Computed values

Within r²SCAN, a vacant In site near the interface of Al2O3 with In-terminated InP(001) (9.4 Å into the InP from interface 2, the lower cation-terminated (001) face of InP against Al2O3, at a site bonded to 4 P) (remark: one site in one model; the defect moves or rebonds away from this site; the same calculation in HSE06 missed its lab check) is found to have a U_eff = E(q+1) + E(q−1) − 2E(q) at q = 0 of 0.12 eV, a U_eff = E(q+1) + E(q−1) − 2E(q) at q = -1 of -0.49 eV and a U_eff = E(q+1) + E(q−1) − 2E(q) at q = -2 of 0.24 eV.

Within HISS, O_i near the SiO2/GaN interfaces (polar faces of GaN) (5.1 Å into the GaN from interface 2, the N face, (000-1), of GaN against SiO2, bonded to 4 Ga at charge +2, bonded to 3 Ga at charge -2) (remark: one site in one model; the same calculation in HSE06 missed its lab check) is found to have a U_eff = E(q+1) + E(q−1) − 2E(q) at q = -1 of -1.23 eV.

Within HISS, interstitial C near the SiO2/4H-SiC interfaces on both polar faces (model 3) (a-SiO2 on 4H-SiC(0001), Si face, interface 1, 4.8 Å into the SiO2, neighbours 1 O, 1 Si at q = +2, 1 O, 2 Si at q = -2) (remark: one site in one model; includes a wider rearrangement of the stack; the defect moves or rebonds away from this site; its depth differs with its charge; the same calculation in HSE06 missed its lab check) is found to have a U_eff = E(q+1) + E(q−1) − 2E(q) at q = +1 of -1.04 eV and a U_eff = E(q+1) + E(q−1) − 2E(q) at q = 0 of 3.58 eV.

Within r²SCAN, interstitial H near the HfO2/Ge(001) interface (0.2 Å into the amorphous HfO2 from interface 1, the upper (001) face of Ge against HfO2, bonded to 1 O at charge +1, bonded to 1 O at charge -1) (remark: one site in one model; includes a wider rearrangement of the stack; the H stays a proton, with its electrons on the stack's own atoms; not converged with the cell's size; the same calculation in HSE06 missed its lab check) is found to have a U_eff = E(q+1) + E(q−1) − 2E(q) at q = 0 of -0.40 eV.

a near-interface Ga vacancy, Al2SiO5 on (0001) GaN (d = 3.5 Å from interface 1 into GaN, (0001) Ga-face of GaN abutting Al2SiO5, NN: 4 N) was studied in TASK (remark: one site in one model; the same calculation in HSE06 missed its lab check), where its U_eff = E(q+1) + E(q−1) − 2E(q) at q = -1 equals 0.38 eV and its U_eff = E(q+1) + E(q−1) − 2E(q) at q = -2 equals 0.56 eV.

chlorine interstitial near the heterointerface of an amorphous Al2O3 film on amorphous InGa3Zn2O8 (depth 1.3 Å in a-InGa3Zn2O8 from interface 2, q = +1: 1 Ga, 1 In and 1 Zn neighbours, q = -1: 1 Ga and 1 Zn neighbours) was studied in r²SCAN (remark: one site in one model; includes a wider rearrangement of the stack; involves a charge at which the stack's own anions bond to each other; the defect moves or rebonds away from this site; not converged with the cell's size; the same calculation in HSE06 missed its lab check), where its U_eff = E(q+1) + E(q−1) − 2E(q) at q = 0 equals -0.70 eV.

Within HSE, fluorine interstitial near the heterointerface of an amorphous Al2O3 film on amorphous InGaZnO4 (6.3 Å from interface 2 on the a-InGaZnO4 side, q = +1: 2 In neighbours, q = -1: 2 In + 1 Zn neighbours) (remark: one site in one model; includes a wider rearrangement of the stack; involves a charge at which the stack's own anions bond to each other; the defect moves or rebonds away from this site; not converged with the cell's size; its depth differs with its charge; this method missed its lab check) is found to have a U_eff = E(q+1) + E(q−1) − 2E(q) at q = 0 of -1.20 eV.

Within TASK, interstitial H near the interface of Al2O3 on cation-terminated In0.5Ga0.5As(001) (0.1 Å into the amorphous Al2O3 from interface 1, the upper cation-terminated (001) face of In0.5Ga0.5As against Al2O3, bonded to 1 O at charge +1, bonded to 1 O at charge -1) (remark: one site in one model; the H stays a proton, with its electrons on the stack's own atoms; its depth differs with its charge; the same calculation in HSE06 missed its lab check) is found to have a U_eff = E(q+1) + E(q−1) − 2E(q) at q = 0 of -0.28 eV.